Simulation summary

| Crystal | Case | Method | Remark | Result |
|---|---|---|---|---|
| Cu_2/β-Si₃N₄(101̄0), NH₂ density 4.5 nm⁻², NH density 4.5 nm⁻² | most stable cluster geometry obtained, surface reaction not included | HSE06+D3(BJ)//r2SCAN+rVV10 | the same calculation in r2SCAN+rVV10 missed its lab check; may include a change of the surface itself | energy gain per atom on clustering of isolated adatoms (positive if clustering is favourable) 0.93 eV; dissociation energy for loss of one atom as an isolated adatom 1.87 eV; binding energy per atom relative to free atoms (positive = bound) 1.92 eV |
| 4-atom Au cluster on the hydroxylated α-Al₂O₃(0001) surface (bridging OH density 15.3 nm⁻²) | most stable cluster geometry obtained, surface reaction not included | PBEsol | the same calculation in r2SCAN+rVV10 missed its lab check | energy gain per atom on clustering of isolated adatoms (positive if clustering is favourable) 1.46 eV; E_f/atom, referenced to the bulk metal 1.42 eV; binding energy per atom relative to free atoms (positive = bound) 2.31 eV; splitting energy into 2-atom + 2-atom adsorbed clusters 0.97 eV |
| Cu_5 supported on Si(100)(2×1)-H, two H per dimer (one on each dimer atom) | most stable cluster geometry obtained, surface reaction not included | PBEsol | the same calculation in r2SCAN+rVV10 missed its lab check; an atom lies within the surface; includes the cost of raising sunken adatoms to the surface; rests on an intact structure that is metastable against reacting with the surface | energy gain per atom on clustering of isolated adatoms (positive if clustering is favourable) 0.41 eV; dissociation energy for loss of one atom as an isolated adatom 0.51 eV |
| bismuth cluster (n = 3) on a monolayer MoS₂ support | most stable cluster geometry obtained, surface reaction not included | r2SCAN+rVV10 | this method missed its lab check | energy gain per atom on clustering of isolated adatoms (positive if clustering is favourable) 1.37 eV; dissociation energy for loss of one atom as an isolated adatom 2.08 eV; binding energy per atom relative to free atoms (positive = bound) 1.69 eV |
| Ru5 adsorbed on NH₂-terminated α-cristobalite SiO₂(101) with 4.9 groups per nm² | most stable cluster geometry obtained, surface reaction not included | rev-vdW-DF2 | the same calculation in r2SCAN+rVV10 missed its lab check; may include a change of the surface itself; an atom lies within the surface; includes the cost of raising sunken adatoms to the surface; the surface is metastable, as it has a lower form | energy gain per atom on clustering of isolated adatoms (positive if clustering is favourable) 1.65 eV; dissociation energy for loss of one atom as an isolated adatom 2.86 eV |
| a 4-atom Co cluster on bare GaN(10-10) | lowest form found, unreacted with the surface | r2SCAN+rVV10 | this method missed its lab check; the flat form isn't level | energy gain per atom on clustering of isolated adatoms (positive if clustering is favourable) 0.63 eV; dissociation energy for loss of one atom as an isolated adatom 0.83 eV; binding energy per atom relative to free atoms (positive = bound) 3.43 eV; splitting energy into 2-atom + 2-atom adsorbed clusters 0.75 eV |
| Zn3 cluster adsorbed on the clean (1̄11) surface of monoclinic HfO₂ | most stable cluster geometry obtained, surface reaction not included | PBEsol | the same calculation in r2SCAN+rVV10 missed its lab check | energy gain per atom on clustering of isolated adatoms (positive if clustering is favourable) 0.26 eV; dissociation energy for loss of one atom as an isolated adatom 0.59 eV; E_f/atom, referenced to the bulk metal 0.95 eV; binding energy per atom relative to free atoms (positive = bound) 0.64 eV |
| a 4-atom In cluster on W(110) | lowest form found, unreacted with the surface | RPBE | the same calculation in r2SCAN+rVV10 missed its lab check | energy gain per atom on clustering of isolated adatoms (positive if clustering is favourable) 0.13 eV; dissociation energy for loss of one atom as an isolated adatom 0.24 eV; binding energy per atom relative to free atoms (positive = bound) 2.69 eV; splitting energy into 2-atom + 2-atom adsorbed clusters 0.29 eV |
| 2-atom gold cluster adsorbed on θ-TaN(0001) whose next N sites are all filled by NH | most stable cluster geometry obtained, surface reaction not included | r2SCAN+rVV10 | this method missed its lab check; the program warned about an electronic state; the slab's magnetism may be an artefact; an idealized termination | energy gain per atom on clustering of isolated adatoms (positive if clustering is favourable) 0.63 eV; dissociation energy for loss of one atom as an isolated adatom 1.27 eV; E_f/atom, referenced to the bulk metal 1.87 eV; binding energy per atom relative to free atoms (positive = bound) 1.95 eV |
| Cu5/Rh(111) | most stable cluster geometry obtained, surface reaction not included | RPBE | the same calculation in r2SCAN+rVV10 missed its lab check | energy gain per atom on clustering of isolated adatoms (positive if clustering is favourable) 0.29 eV; dissociation energy for loss of one atom as an isolated adatom 0.45 eV; E_f/atom, referenced to the bulk metal 0.17 eV; binding energy per atom relative to free atoms (positive = bound) 2.87 eV; splitting energy into 3-atom + 2-atom adsorbed clusters 0.61 eV |
| aluminum cluster (n = 2) on a monolayer WSe₂ support | most stable cluster geometry obtained, surface reaction not included | HSE06+D3(BJ)//r2SCAN+rVV10 | the same calculation in r2SCAN+rVV10 missed its lab check; the program warned about an electronic state | energy gain per atom on clustering of isolated adatoms (positive if clustering is favourable) 0.40 eV; dissociation energy for loss of one atom as an isolated adatom 0.80 eV; binding energy per atom relative to free atoms (positive = bound) 1.58 eV |
| Au6/Ru(0001) | most stable cluster geometry obtained, surface reaction not included | RPBE | the same calculation in r2SCAN+rVV10 missed its lab check; a larger cell may hold a lower, longer shape | energy gain per atom on clustering of isolated adatoms (positive if clustering is favourable) 0.00 eV; dissociation energy for loss of one atom as an isolated adatom 0.04 eV; E_f/atom, referenced to the bulk metal -0.30 eV; binding energy per atom relative to free atoms (positive = bound) 2.75 eV; splitting energy into 4-atom + 2-atom adsorbed clusters 0.03 eV; splitting energy into 3-atom + 3-atom adsorbed clusters -0.09 eV |
| Ag_5 on F-terminated TiN(111), F filling every site of the next N layer | most stable cluster geometry obtained, surface reaction not included | r2SCAN+rVV10 | this method missed its lab check; a larger cell may hold a lower, longer shape; an idealized termination | energy gain per atom on clustering of isolated adatoms (positive if clustering is favourable) 1.35 eV; dissociation energy for loss of one atom as an isolated adatom 1.85 eV; E_f/atom, referenced to the bulk metal 1.61 eV; binding energy per atom relative to free atoms (positive = bound) 1.56 eV; splitting energy into 3-atom + 2-atom adsorbed clusters 1.96 eV |
| Re_6 cluster on graphene | most stable cluster geometry obtained, surface reaction not included | PBEsol | the same calculation in r2SCAN+rVV10 missed its lab check | energy gain per atom on clustering of isolated adatoms (positive if clustering is favourable) 5.23 eV; dissociation energy for loss of one atom as an isolated adatom 7.24 eV; E_f/atom, referenced to the bulk metal 3.47 eV; binding energy per atom relative to free atoms (positive = bound) 5.32 eV; splitting energy into 4-atom + 2-atom adsorbed clusters 6.97 eV; splitting energy into 3-atom + 3-atom adsorbed clusters 7.78 eV |
| a 3-atom Ta cluster on bare β-Mo2N(001) | lowest form found, unreacted with the surface | r2SCAN+rVV10 | this method missed its lab check; rests on an intact structure that is metastable against reacting with the surface; the slab's magnetism may be an artefact | energy gain per atom on clustering of isolated adatoms (positive if clustering is favourable) 0.51 eV; dissociation energy for loss of one atom as an isolated adatom 0.95 eV; E_f/atom, referenced to the bulk metal 1.51 eV; binding energy per atom relative to free atoms (positive = bound) 6.80 eV |
| a 6-atom Cu cluster on Cu(100) | lowest form found, unreacted with the surface | r2SCAN+rVV10 | this method missed its lab check; a larger cell may hold a lower, longer shape | energy gain per atom on clustering of isolated adatoms (positive if clustering is favourable) 0.39 eV; dissociation energy for loss of one atom as an isolated adatom 0.59 eV; E_f/atom, referenced to the bulk metal 0.34 eV; binding energy per atom relative to free atoms (positive = bound) 3.80 eV; splitting energy into 4-atom + 2-atom adsorbed clusters 0.61 eV; splitting energy into 3-atom + 3-atom adsorbed clusters 0.72 eV |